First-principles data

a Mn2YbGe2(100) slab [No. 139] (7.8 Å thick) was studied in DFT (PBEsol), where its mean nearest-neighbour (NN) spacing equals 2.489 Å, its film thickness t from the outermost nuclear positions equals 6.059 Å and its smallest interatomic separation equals 2.345 Å.
A sheet of Mn2CoO6 [P-31m] (1 layer) was studied in r²SCAN+D3(BJ), where its mean nearest-neighbour (NN) spacing equals 1.880 Å, its distance between the outermost atomic planes equals 1.895 Å and its a-axis lattice constant equals 4.899 Å.
Within HSE06 hybrid DFT, NbTaFeO6 [No. 8] is found to have a formation energy from the elements of -2.62 eV/atom.
Within DFT (PBEsol), Ba3Pd2Ge4 [C2/m] is found to have a lowest zone-center optical phonon frequency (negative if imaginary) of 57.41 1/cm.
CoCaSi [No. 129] was studied in r2SCAN meta-GGA, where its formation energy from the elements equals -0.49 eV/atom.
Ni substituting for Pt (next to 5 Al and 7 Pt) in Pt5Al3 [Pbam] (1 in 20) was studied in HSE06 hybrid DFT, where its density of states within about 0.4 eV of the Fermi energy equals 0.237 states/eV per atom.
Within PET-OMat-S+D3(BJ) (machine-learned potential), Cs2GeI4 [No. 139] is found to have a lowest zone-center optical phonon frequency (negative if imaginary) of -53.20 1/cm.
Within r2SCAN meta-GGA, Cd_Ga (4-fold site) in Ga2Au2Y [No. 67] (1 in every 12 substituted) is found to have an a-axis lattice constant of 6.109 Å, a cell parameter along the b axis of 6.108 Å, a length of lattice vector c of 10.62 Å, a ⟨d⟩ from the doped site to its 4 NNs of 2.723 Å and a change in average atomic volume of 1.243 %.
The (100) surface of Hf3Si2 [P4/mbm] (10.5 Å film) was studied in DFT (PBEsol), where its density of states within about 0.2 eV of the Fermi energy equals 0.865 states/eV per atom.
Within HSE06 hybrid DFT, a Nb3Ti3Zr(010) slab [No. 11] (11.8 Å thick) (remark: doubtful: it includes the strain energy of another functional's geometry) is found to have an E_surf of 2.06 J/m².
Al3Sc5N8 [No. 166] was studied in r²SCAN+D3(BJ)-ATM (remark: doubtful: it includes the strain energy of another functional's geometry), where its formation energy from the elements equals -1.89 eV/atom.
Within DFT (PBEsol), TiTa3C3Si [No. 8] is found to have a volume of 12.8 Å3/atom.
A neutral Ta vacancy (site 6 of 7) in Ta7NbN4 [P3m1] (48-atom cell) was studied in r2SCAN meta-GGA, where its density of states within about 0.4 eV of the Fermi energy equals 0.413 states/eV per atom.
Within PET-OMAD-S (machine-learned potential), In3PdTi2Zr10 [No. 99] (intermediate defect pair) is found to have an energy of the pair relative to the two isolated defects of -0.342 eV.
Within HSE06 hybrid DFT, a CoFe4(010) slab [No. 69] (7.9 Å thick) is found to have a calculated electronic band gap of 0.00 eV.
Within r²SCAN+D3(BJ), As_Se (site 6 of 7) in Sn3GeSSe7 [No. 156] (1 in every 21 substituted) is found to have an a-axis lattice constant of 3.738 Å, a length of lattice vector c of 24.76 Å, a ⟨d⟩ from the doped site to its 3 NNs of 2.700 Å and a change in average atomic volume of -0.268 %.
PdAu2Sn2Sb2 [C2/m] was studied in DFT (PBEsol), where its formation energy from the elements equals -0.26 eV/atom.
a CoTiSi(010) slab [No. 11] (5.5 Å thick) was studied in vdW-DF2, where its density of states within about 0.2 eV of the Fermi energy equals 1.004 states/eV per atom.
The (10-11) surface of Ni4Zn [R-3m] (6.5 Å film) was studied in HSE06 hybrid DFT (remark: doubtful: the cells may be in different spin or electronic states, so their differences needn't come from the stated change), where its density of states within about 0.2 eV of the Fermi energy equals 0.326 states/eV per atom, its electron spin polarization in an energy window around E_F equals -24.07 % and its highest spin moment of any atom equals 1.110 Bohr magnetons.
a Pd2Co3Fe(10-10) slab [No. 164] (9.1 Å thick) was studied in r2SCAN meta-GGA, where its E_surf equals 1.85 J/m².
Within optB88-vdW, Cu4Co3 [No. 146] (remark: doubtful: it includes the strain energy of another functional's geometry) is found to have a formation energy from the elements of 0.15 eV/atom.
Within rMS-RPBEl, a two-dimensional (2D) nanosheet of LaBrI2 [No. 63] (1 ML) (remark: doubtful: it includes the strain energy of another functional's geometry) is found to have a formation energy from the elements of -1.73 eV/atom.
Within HSE06 hybrid DFT, Ag substituting for Sn in SnGe3SeTe3 [Pm] (1 in 4) is found to have a calculated largest eigenvalue gap in the neighborhood of the Fermi level of 0.692 eV and a calculated HOMO-LUMO gap of 0.000 eV.
Re_Mo in MnMo4B2Si [No. 69] (1 in every 16 substituted) was studied in HSE06 hybrid DFT (remark: not the ground state), where its density of states within about 0.4 eV of the Fermi energy equals 0.386 states/eV per atom, its electron spin polarization in an energy window around E_F equals 20.82 %, its total magnetization of the cell equals 12.82 Bohr magnetons and its highest spin moment of any atom equals 3.364 Bohr magnetons.
Within DFT (PBEsol), NiSbO2 [No. 20] (remark: without LO-TO splitting) is found to have a top zone-centre optical mode of 532 1/cm.
Within MS0, a two-dimensional (2D) nanosheet of GaNi5Se2 [No. 139] (1 ML) is found to have a density of states within about 0.2 eV of the Fermi energy of 0.460 states/eV per atom.
Within DFT (PBEsol), neutral Va_Pt (8-fold site) in Sn5Pt5Nb4 [No. 82] (28-atom simulation cell, with respect to the elemental phases) is found to have an E_f of 4.01 eV.
Neutral Va_I (2-fold site) in AlBrI2 [No. 8] (36-atom simulation cell, with respect to the elemental phases) was studied in r²SCAN+D4 (remark: doubtful: it includes the strain energy of another functional's geometry), where its E_f equals 4.00 eV.
Within HSE06 hybrid DFT, O_N in NiCoCa2N2 [No. 136] (1 in every 8 substituted) (remark: doubtful) is found to have a total magnetization of the cell of 5 Bohr magnetons and a highest spin moment of any atom of 1.777 Bohr magnetons.
Within r²SCAN+rVV10, a CdTe(100) slab [No. 61] (7.8 Å thick) is found to have an E_surf of 0.18 J/m².
The (010) surface of PbCuF4 [C2/m] (8.6 Å film) was studied in LDA+U (remark: doubtful: it includes the strain energy of another functional's geometry), where its E_surf equals 0.66 J/m².
a Zn5Ag4Pd(110) slab [No. 123] (8.8 Å thick) was studied in HSE06 hybrid DFT (remark: doubtful: it includes the strain energy of another functional's geometry), where its E_surf equals 0.96 J/m².